- BaCaAlF7 [P2/c]: r2SCAN Al NQCC (absolute value) 1.05 MHz, highest ν_NQR(Al) 0.293 MHz
- Sr2CaWN4 [Pmn2_1]: r2SCAN Ca NQCC (absolute value) 1.66 MHz, highest ν_NQR(Ca) 0.355 MHz, electric field gradient V_zz at W 18.7 ×10²¹ V/m², asymmetry parameter of the electric field gradient at W 0.35
- Sr2CaPN [P4/mmm]: r2SCAN N NQCC (absolute value) 0.208 MHz, highest ν_NQR(N) 0.156 MHz
- Tl2TiBr2Cl4 [C2/m]: r2SCAN+rVV10 Cl NQCC (absolute value) 11.9 MHz, highest ν_NQR(Cl) 6.00 MHz
- Ti2VAl3 [Cmmm]: r2SCAN V NQCC (absolute value) 1.77 MHz, highest ν_NQR(V) 0.352 MHz
- Ta3B2As [P6_3/mmc]: r2SCAN As NQCC (absolute value) 14.1 MHz, highest ν_NQR(As) 7.07 MHz
- Y8BTe4S3 [R-3m]: r2SCAN+rVV10 S NQCC (absolute value) 1.16 MHz, highest ν_NQR(S) 0.644 MHz
- ordered Zr0.75Ti0.25Sb [R3]: r2SCAN Ti NQCC (absolute value) 10.3 MHz, highest ν_NQR(Ti) 2.22 MHz
- Li3Mg2BrO6 [C2/m]: r2SCAN Br NQCC (absolute value) 13.2 MHz, highest ν_NQR(Br) 6.93 MHz
- ScMgPd2Al4 [Amm2]: r2SCAN Mg NQCC (absolute value) 6.59 MHz, highest ν_NQR(Mg) 1.78 MHz
- BaNiTiS3 [Cmcm]: r2SCAN Ni NQCC (absolute value) 1.18 MHz, highest ν_NQR(Ni) 0.622 MHz, electric field gradient V_zz at Ti -2.23 ×10²¹ V/m², asymmetry parameter of the electric field gradient at Ti 0.46, Ti NQCC (absolute value) 13.3 MHz, highest ν_NQR(Ti) 2.79 MHz
- melilite-type Ca2MgGe2O7: r2SCAN Mg NQCC (absolute value) 0.314 MHz, highest ν_NQR(Mg) 0.094 MHz, electric field gradient V_zz at Ge 9.93 ×10²¹ V/m², asymmetry parameter of the electric field gradient at Ge 0.75, Ge NQCC (absolute value) 47.1 MHz, highest ν_NQR(Ge) 7.48 MHz
- Ba2IrPtN [P4/mmm]: r2SCAN+rVV10 N NQCC (absolute value) 2.33 MHz, highest ν_NQR(N) 1.75 MHz
- VCo2Pt6 [C2/m]: r2SCAN Co NQCC (absolute value) 23.3 MHz, highest ν_NQR(Co) 4.85 MHz
- ordered Ba0.8Sr0.2O [I4/m]: r2SCAN Sr NQCC (absolute value) 33.3 MHz, highest ν_NQR(Sr) 5.55 MHz
- La4SnCBi [Cmcm]: r2SCAN Bi NQCC (absolute value) 142 MHz, highest ν_NQR(Bi) 22.5 MHz